LDA run on hexagonal ordered Hf0.375Zr0.625N in No. 187, +0.75% axial strain in the [0001] direction finished: average DOS within approximately ±0.4 eV of the Fermi level = 0.259 states/eV per atom, energy relative to the unstrained structure = 0.924 meV atom⁻¹, uniaxial stress σ (positive in tension) = 3.812 GPa
r²SCAN+rVV10 run on SnPt2S2Te3Se, sheet, -2.4% uniaxial strain along a shortest lattice vector finished: orientationally averaged effective hole mass (harmonic average) = 0.554 m0, energy relative to the unstrained structure = 5.436 meV atom⁻¹, σ_2D (uniaxial, tensile positive) = -1.714 N/m
PBEsol run on β-Si3N4, -1.2% (0001) biaxial strain finished: static k value = 8 [observed: unstrained Si3N4 (P63/m): static permittivity = 7.9 (ceramic, hot-pressed, at 10 GHz)]
PET-MAD-S 1.6+D3(BJ) (machine-learned potential) run on trigonal ordered In0.25Ga0.5Al0.25Se in No. 156 (remark: without LO-TO splitting) finished: highest Γ-point phonon frequency = 400 1/cm
PBE+D3(BJ) run on monoclinic ordered Hf0.5Zr0.5SnS4 in No. 6, +2% equibiaxial strain in (001), other strain components zero finished: average nearest-neighbor distance = 2.557 Å, shortest S–neighbor distance in the first coordination shell = 2.509 Å, longest S–neighbour distance in the first coordination sphere = 2.658 Å
PBE+D3(BJ) run on trigonal ordered Hf0.5Zr0.5S2 in No. 164, -1.2% (0001) biaxial strain finished: volume per atom = 21 Å^3/atom
PBE run on rhombohedral Hf4TiCN4 in No. 160, -3% (0001) biaxial strain finished: average DOS within approximately ±0.2 eV of the Fermi level = 0.288 states/eV per atom
MACE-MPA-0+D3(BJ) (machine-learned potential) run on hexagonal ordered InGa0.5Al0.5O3 in No. 187 finished: elastic constant C44 = 102.5 GPa, Poisson's ratio (Hill) = 0.305, longitudinal sound speed in the polycrystalline material = 6.762 km s⁻¹, transverse sound velocity v_t of the polycrystalline aggregate = 3.582 km s⁻¹, Debye temperature derived from elastic moduli = 529.3 K
PBE run on orthorhombic lead gallium niobium oxide (Pb2GaNbO6) in No. 38 finished: E_form = -1.8 eV/atom
LDA run on rhombohedral potassium iridium chromium fluoride (K6IrCrF12) in No. 166, under an applied pressure of 2 GPa finished: magnetic moment = 0.1 μB per atom
PBE+D3(BJ) run on TaMo3S6Se2 in Pm, +2% biaxial strain in the (001) plane finished: length of lattice vector a = 5.686 Å, unit-cell parameter b = 3.284 Å, unit-cell edge length c = 12.12 Å, crystallographic density D_x = 6.008 g/cm3, average nearest-neighbor distance = 2.446 Å, shortest S–neighbor distance in the first coordination shell = 2.415 Å
SCAN run on orthorhombic VFeS2F2 in No. 25 finished: computed E_gap = 0.0 eV
PBEsol run on L11 CoPt, ferromagnetic (0001) planes stacked antiferromagnetically finished: crystallographic density D_x = 16.22 g/cm3, average nearest-neighbor distance = 2.609 Å [observed: CoPt (P4/mmm): density = 15.5 g/cm³ (permanent magnet grade)]
r2SCAN run on orthorhombic strontium holmium manganese oxide (Sr2HoMn3O7) in No. 47 (remark: 4f levels left out) finished: computed band gap on the k-point mesh, which may exceed the true gap (0 if below 0.1 eV) = 0.00 eV
PBE run on tetragonal YNi2B2C in No. 139 finished: average DOS within approximately ±0.2 eV of the Fermi level = 0.460 states/eV per atom
PET-OMat-S (machine-learned potential) run on MgTi2O4 in Fd-3m, -1.6% biaxial strain in the (001) plane finished: energy relative to the unstrained structure = 3.551 meV atom⁻¹, mean in-plane stress σ_∥ (positive = tensile) = -3.178 GPa